Calculated properties

DFT-r2SCAN gives ZrSi₇ (zirconium silicide) (Cmcm, no. 63) a density of 3.07 g/cm³, an energy above competing phases of 133 meV/atom, a cohesive energy of 4.91 eV/atom and a states at Fermi level of 0.24 per eV per atom.
r2SCAN+U predicts that Bi2NiO6 (P-31m) has a density of 8.41 g/cm³ and an energy above competing phases of 144 meV/atom.
DFT-r2SCAN gives CdGa2SiP4 (I-42m) a density of 4.04 g/cm³, an energy above competing phases of 13 meV/atom and a cohesive energy of 3.52 eV/atom.
r2SCAN+U gives NaFeO₃ (sodium iron oxide) (Imma, no. 74) a density of 4.05 g/cm³, an energy above competing phases of 204 meV/atom and a states at Fermi level of 0.31 per eV per atom.
r2SCAN+U+rVV10 predicts that Li₂Mo₃F₂₀ (lithium molybdenum fluoride) (P-3, no. 147) has a density of 3.47 g/cm³ and an energy above competing phases of 36 meV/atom.
DFT-r2SCAN gives Pb₂Lu₂O₇ (lead lutetium oxide) (Fd-3m, no. 227) a density of 9.89 g/cm³, an energy above competing phases of 53 meV/atom and a cohesive energy of 5.36 eV/atom.
DFT-r2SCAN gives ZrTa₂Tl intermetallic (Cmcm, no. 63) (non-spin-polarized) a density of 12.60 g/cm³, a cohesive energy of 5.88 eV/atom and a states at Fermi level of 1.02 per eV per atom.
r2SCAN+rVV10 predicts that SrPbTe₂ (strontium lead telluride) (P4/mmm, no. 123) has a density of 6.40 g/cm³, an energy above competing phases of 8 meV/atom and a cohesive energy of 3.77 eV/atom.